DFT results

Task: estimate the DFT (r2SCAN) result for monoclinic Ca₂LaCo₄Ga₂ (C2/m).
Answer: elastic modulus c44 33.1 GPa, elastic modulus c55 20.9 GPa, elastic modulus c66 21.6 GPa, elastic modulus c15 -9.0 GPa, elastic modulus c25 7.0 GPa and elastic modulus c35 18.6 GPa

Task: estimate the DFT (r2SCAN) result for tetragonal Pt₅ZnAs (P4/mmm).
Answer: elastic modulus c11 294 GPa, elastic modulus c12 194 GPa, elastic modulus c13 171 GPa, elastic modulus c33 278 GPa, elastic modulus c44 80.7 GPa and elastic modulus c66 108 GPa

Task: estimate the DFT (r2SCAN) result for Ca3Mg2In4 (C2/m).
Answer: elastic modulus c46 -2.0 GPa

Q: What does DFT (r2SCAN) give for monoclinic Ca₂Y₃Pt₂ (C2/m)?
A: The elastic modulus c46 is 0.2 GPa.

Q: What does DFT (r2SCAN) give for monoclinic NiPd₄Pt (C2/m)?
A: The elastic modulus c44 is 50.8 GPa, the elastic modulus c55 is 50.5 GPa, the elastic modulus c66 is 84.0 GPa, the elastic modulus c15 is 20.5 GPa, the elastic modulus c25 is -23.2 GPa and the elastic modulus c35 is 6.0 GPa.

Task: estimate the DFT (r2SCAN) result for orthorhombic CaFe₂AsN (Cmcm).
Answer: elastic modulus c44 76.4 GPa, elastic modulus c55 82.4 GPa and elastic modulus c66 61.8 GPa

Task: estimate the DFT (r2SCAN) result for cubic ScFeRh₂ (Fm3̄m).
Answer: elastic modulus c11 265 GPa, elastic modulus c12 130 GPa and elastic modulus c44 80.4 GPa

Q: What does DFT (r2SCAN) give for orthorhombic RbCuO₂ (Cmcm)?
A: The elastic modulus c44 is 17.8 GPa, the elastic modulus c55 is 7.8 GPa and the elastic modulus c66 is 8.4 GPa.

Q: What does DFT (r2SCAN) give for Y3IrAu2In3 (P-62m)?
A: The elastic modulus c11 is 157 GPa, the elastic modulus c12 is 72.9 GPa, the elastic modulus c13 is 82.6 GPa, the elastic modulus c33 is 119 GPa and the elastic modulus c44 is 55.4 GPa.

Task: estimate the DFT (r2SCAN) result for tetragonal Cu₂AuSiSe₄ (I4̄2m).
Answer: elastic modulus c11 90.6 GPa, elastic modulus c12 68.9 GPa, elastic modulus c13 62.5 GPa, elastic modulus c33 85.8 GPa, elastic modulus c44 28.6 GPa and elastic modulus c66 37.8 GPa

Task: estimate the DFT (r2SCAN) result for monoclinic Ba₂CuZn₂ (C2/m).
Answer: elastic modulus c44 10.0 GPa, elastic modulus c55 9.3 GPa, elastic modulus c66 5.5 GPa, elastic modulus c15 -2.1 GPa, elastic modulus c25 -1.1 GPa and elastic modulus c35 -3.0 GPa

Task: estimate the DFT (r2SCAN) result for orthorhombic Sc₂MnNiGa₄ (Amm2).
Answer: elastic modulus c11 172 GPa, elastic modulus c12 89.6 GPa, elastic modulus c13 57.0 GPa, elastic modulus c22 192 GPa, elastic modulus c23 49.1 GPa and elastic modulus c33 181 GPa

Task: estimate the r2SCAN+rVV10 result for monoclinic Ga₂S₃ (C2/m).
Answer: elastic modulus c11 129 GPa, elastic modulus c12 19.1 GPa, elastic modulus c13 14.0 GPa, elastic modulus c22 107 GPa, elastic modulus c23 7.1 GPa and elastic modulus c33 36.5 GPa

Task: estimate the r2SCAN+rVV10 result for tetragonal BaZnAs₂ (I4/mmm).
Answer: elastic modulus c11 118 GPa, elastic modulus c12 20.8 GPa, elastic modulus c13 31.6 GPa, elastic modulus c33 96.5 GPa, elastic modulus c44 35.7 GPa and elastic modulus c66 30.5 GPa

Task: estimate the DFT (r2SCAN) result for monoclinic Sc₂Pd₂Ga (C2/c).
Answer: elastic modulus c44 32.9 GPa, elastic modulus c55 35.5 GPa, elastic modulus c66 44.3 GPa, elastic modulus c15 -18.7 GPa, elastic modulus c25 4.9 GPa and elastic modulus c35 2.0 GPa

Q: What does r2SCAN+U give for triclinic Zn₉Mn₃(PO₄)₈ (P1̄)?
A: The elastic modulus c45 is 1.7 GPa, the elastic modulus c46 is 0.9 GPa and the elastic modulus c56 is -0.7 GPa.

Task: estimate the DFT (r2SCAN) result for orthorhombic Na₂Pd(NO₂)₄ (Pna2₁).
Answer: elastic modulus c44 15.4 GPa, elastic modulus c55 15.8 GPa and elastic modulus c66 10.5 GPa

Q: What does DFT (r2SCAN) give for hexagonal Hf₃Co₂RhAl₃ (P6̄2m)?
A: The elastic modulus c11 is 239 GPa, the elastic modulus c12 is 102 GPa, the elastic modulus c13 is 130 GPa, the elastic modulus c33 is 180 GPa and the elastic modulus c44 is 105 GPa.

Task: estimate the DFT (r2SCAN) result for LaAuAl (Pnma).
Answer: elastic modulus c11 132 GPa, elastic modulus c12 44.2 GPa, elastic modulus c13 66.0 GPa, elastic modulus c22 122 GPa, elastic modulus c23 60.3 GPa and elastic modulus c33 62.8 GPa

Q: What does DFT (r2SCAN) give for orthorhombic Ca₂InGa₂ (Cmmm)?
A: The elastic modulus c11 is 104 GPa, the elastic modulus c12 is 29.4 GPa, the elastic modulus c13 is 33.5 GPa, the elastic modulus c22 is 66.9 GPa, the elastic modulus c23 is 31.7 GPa and the elastic modulus c33 is 40.9 GPa.

Task: estimate the DFT (r2SCAN) result for rhombohedral Co₃Sn₂Se₂ (R3̄m).
Answer: elastic modulus c11 157 GPa, elastic modulus c12 73.8 GPa, elastic modulus c13 64.7 GPa, elastic modulus c33 208 GPa, elastic modulus c44 62.2 GPa and elastic modulus c14 -9.0 GPa

Q: What does DFT (r2SCAN) give for orthorhombic Sc₂AuSi (Amm2)?
A: The elastic modulus c11 is 171 GPa, the elastic modulus c12 is 86.1 GPa, the elastic modulus c13 is 75.6 GPa, the elastic modulus c22 is 128 GPa, the elastic modulus c23 is 62.3 GPa and the elastic modulus c33 is 207 GPa.

Task: estimate the DFT (r2SCAN) result for tetragonal Pt₅InSn (P4/mmm).
Answer: elastic modulus c11 249 GPa, elastic modulus c12 166 GPa, elastic modulus c13 161 GPa, elastic modulus c33 244 GPa, elastic modulus c44 78.1 GPa and elastic modulus c66 95.9 GPa

Task: estimate the r2SCAN+rVV10 result for rhombohedral ordered YTe₀.₅S₀.₅ (R3̄m).
Answer: elastic modulus c11 132 GPa, elastic modulus c12 51.7 GPa, elastic modulus c13 57.2 GPa, elastic modulus c33 135 GPa, elastic modulus c44 62.1 GPa and elastic modulus c14 27.7 GPa